Calculated properties

| Compound | Space group | Theory | Result |
|---|---|---|---|
| SrNiP₂O₇ | No. 14 | r2SCAN+U | stiffness matrix element C11 124 GPa; stiffness matrix element C12 50.8 GPa; stiffness matrix element C13 45.7 GPa; stiffness matrix element C22 159 GPa; stiffness matrix element C23 40.4 GPa; stiffness matrix element C33 110 GPa |
| TiGeVO₆ | No. 102 | HSE06 | highest V on-site moment magnitude within atom-centered spheres 0.81 μB |
| Y2Cu3Zn5 | P-4m2 | r2SCAN | mean atomic volume 16.9 Å^3/atom |
| LiZrIrPb | No. 216 | HSE06 | calculated bandgap 2.00 eV |
| KLiZnH₄ | No. 173 | r2SCAN | conduction-band effective mass parallel to the ab plane 0.81 m_e; me* along c 2.6 m_e |
| dichromium nitride | No. 141 | r2SCAN | total magnetic moment per atom 0.00 μB/atom |
| Mg₁₄CoNi | No. 38 | r2SCAN | number of interstitial electrons per formula unit 0.28 |
| Rb₂LiTaTe₄ | No. 70 | r2SCAN+rVV10 | Ta–Te nearest-neighbor distance 2.61 Å; Li–Te nearest-neighbor distance 2.72 Å; Rb–Te nearest-neighbor distance 3.77 Å |
| La2TiPt3Ga4 | P-4m2 | r2SCAN | bare plasma frequency ωpl 3.89 eV; rms electron group velocity at EF 4.29 ×10⁵ m/s; ρ0 × λ 15.0 ×10⁻¹⁶ Ω m²; min. plasma freq. 2.96 eV; max. plasma freq. 4.27 eV; resistivity × MFP along the best axis 13.1 ×10⁻¹⁶ Ω m² |
| Ca₂Pd₅P₂ | No. 123 | r2SCAN | ε′(633 nm) -6.7; imaginary permittivity ε″ at 633 nm 23 |
| La2RhTl8 | P4/mmm | r2SCAN | average volume of lanthanum atoms by Bader partitioning 23.9 Å³; average volume of rhodium atoms by Bader partitioning 20.5 Å³; average volume of thallium atoms by Bader partitioning 28.6 Å³ |
| Fe6Ge2P | P-62m | r2SCAN | interband ε2 at 3 eV 12; interband ε2 at 5 eV 9.3 |
| Ti₅Ni₂Ge | No. 140 | r2SCAN | closest Ni–Ni contact distance 2.34 Å; Ti–Ni nearest-neighbor distance 2.41 Å; Ti–Ge nearest-neighbor distance 2.63 Å |
| ZrNbFe₄ | No. 216 | r2SCAN | Zr-4d N(EF) per eV per Zr atom 0.76; Nb-4d N(EF) per eV per Nb atom 1.43; Fe-3d N(EF) per eV per Fe atom 0.56 |
| Ba₄Zr₃TiO₁₂ | No. 107 | r2SCAN | average net Bader charge per Ba atom 1.58 e; average net Bader charge per Zr atom 2.63 e; average net Bader charge per Ti atom 2.35 e; average net Bader charge per O atom -1.38 e |
| AcSeS | No. 14 | r2SCAN+rVV10 | convex hull distance ΔE_hull 0.0 meV atom⁻¹; cohesive energy 5.37 eV per atom; density 7.05 g/cm3; energy of formation including the spin-orbit interaction -2.158 eV per atom |
| Y₅Ge₂Bi | No. 140 | r2SCAN | Y-4d N(EF) per eV per Y atom 0.86; Ge-4s N(EF) per eV per Ge atom 0.009; Ge-4p N(EF) per eV per Ge atom 0.16; Bi-6s N(EF) per eV per Bi atom 0.006; Bi-6p N(EF) per eV per Bi atom 0.063 |
| RbCeScCl₆ | No. 15 | HSE06 | highest Ce on-site moment magnitude within atom-centered spheres 1.09 μB; highest Sc on-site moment magnitude within atom-centered spheres 0.51 μB |
| Hf4VIn3 | P4/mmm | r2SCAN | n(Hf 5d) per atom summed over filled states 3.1; occupied Hf 5d band center relative to the Fermi level -1.85 eV; n(V 3d) per atom summed over filled states 3.8; occupied V 3d band center relative to the Fermi level -1.73 eV; n(In 5s) per atom summed over filled states 1.0; occupied In 5s band center relative to the Fermi level -6.34 eV |
| AuSn4As3 | R3m | r2SCAN+rVV10 | ε′(633 nm) 8.2; imaginary permittivity ε″ at 633 nm 13 |
| NpBr₄F | No. 87 | r2SCAN+rVV10 | total magnetic moment per atom 0.33 μB/atom |
| Ba₂IrPt₃Sb₄ | No. 115 | r2SCAN | electric field gradient (EFG) Vzz at barium nuclei -0.78 ×10²¹ V/m²; Ba quadrupolar asymmetry parameter ηQ 0.81; absolute value of the nuclear quadrupole coupling constant of barium 4.45 MHz; max. NQR freq. (Ba) 2.46 MHz |
| La₆Mg₃N | No. 166 | r2SCAN | La–N nearest-neighbor distance 2.52 Å; closest Mg–Mg contact distance 3.53 Å |
| lithium hexafluoroplumbate | No. 162 | HSE06 | calculated lowest direct bandgap 5.46 eV; bandgap calculated with spin–orbit coupling (SOC) 5.39 eV; calculated minimum direct band gap with spin-orbit coupling 5.48 eV |
| Ca₂IrPd₃Ge₄ | No. 115 | r2SCAN | interband ε2 at 3 eV 6.2; interband ε2 at 5 eV 7.0 |
| IrPt₂Ag | No. 166 | r2SCAN | ε′(633 nm) -16; imaginary permittivity ε″ at 633 nm 22 |
| Mg₂NiTa₂O₈ | No. 15 | r2SCAN+U | average net Bader charge per Mg atom 1.75 e; average net Bader charge per Ni atom 1.41 e; average net Bader charge per Ta atom 2.98 e; average net Bader charge per O atom -1.36 e |
| ZnMn₅Cl₁₂ | No. 12 | r2SCAN+U+rVV10 | ΔEf -1.58 eV per atom |
| Zr₆GaBi₂ | No. 189 | r2SCAN | ρλ along the worst axis 81.1 ×10⁻¹⁶ Ω m² |
| Sr₂CrPt₄Ga₃ | No. 115 | r2SCAN | Sr-4d N(EF) per eV per Sr atom 0.37; Cr-3d N(EF) per eV per Cr atom 0.60; Pt-5d N(EF) per eV per Pt atom 0.28; Ga-4s N(EF) per eV per Ga atom 0.12; Ga-4p N(EF) per eV per Ga atom 0.49 |
| C₁₂H₈Cl₆O₂ | No. 2 | r2SCAN+rVV10 | C–H nearest-neighbor distance 1.08 Å; C–O nearest-neighbor distance 1.21 Å; closest C–C contact distance 1.34 Å; C–Cl nearest-neighbor distance 1.69 Å |
| LaScNpO₆ | No. 163 | r2SCAN | density-of-states mass of conduction electrons 21 m_e; NC (300 K) 2.4e+21 cm^-3; gap to the next-higher conduction band in the same spin channel 0.00 eV; ΔE from CBM to opposite-spin CBM 0.08 eV; valence-band density-of-states effective mass 24 m_e; NV (300 K) 2.9e+21 cm^-3 |